Task: estimate the r2SCAN ΔSCF on r2SCAN+rVV10 geometries result for a surface In atom (bonded to 3 P, and to N of the adsorbate; 0.4 Å below the adsorbate-free surface's top heavy atom) beside intact adsorbed pyridine on InP(110) (clean surface) (coverage 0.68 per nm²) (remark: its lab check passed, but had no case like this).
Answer: In 3d5/2 relative binding energy (substrate line set to zero) 0.01 eV, In 3d5/2 BE shift from the substrate line (initial-state part only) -0.21 eV and final-state term of ΔE_B(In 3d5/2) relative to the substrate peak 0.22 eV